DFT results

When Sc2AlN3 (P-3m1) (P3m1 order with 17% unlike pairs) is calculated with PBE0 (remark: doubtful: it includes the strain energy of another functional's geometry), the energy relative to the P-3m1 order with 33% unlike pairs is 7.032 meV/atom.
When Pb2GeSe3 (P3m1) (P3m1 order with 33% unlike pairs) is calculated with revPBE (remark: doubtful: it includes the strain energy of another functional's geometry), the energy relative to the P-3m1 order with 33% unlike pairs is 0.182 meV/atom.
When Zr4Nb2C3N3 (P3m1) is calculated with WC (remark: doubtful: it includes the strain energy of another functional's geometry), the energy relative to the P-3m1 order with 33% unlike pairs is 0.933 meV/atom.
We ran PBEsol on Au2In6Sn (P-3m1) (P3m1 order with 33% unlike pairs) and found that its energy relative to the P-3m1 order with 33% unlike pairs is 0.770 meV/atom.
When Ga3Te2S (P-3m1) (P-3m1 order with 17% unlike pairs) is calculated with LDA (remark: doubtful: it includes the strain energy of another functional's geometry), the energy relative to the P-3m1 order with 33% unlike pairs is -7.228 meV/atom.
We ran SevenNet-l3i5 (machine-learned potential) on BaSr2O3 (P-3m1) (P3m1 order with 17% unlike pairs) and found that its energy relative to the P-3m1 order with 33% unlike pairs is -1.169 meV/atom.
We ran PET-MAD-S 1.6+D3(BJ) (machine-learned potential) on Hf3S4Se2 (P-3m1) (P-3m1 order with 17% unlike pairs) and found that its energy relative to the P-3m1 order with 33% unlike pairs is 0.434 meV/atom.